DFT results

crystal; space group; functional; average volume per atom [Å³ per atom]
BiNi3O6; C2; r²SCAN+U+rVV10; 11.4
defect stannite ZnGa2Se4; -; HSE; 24.3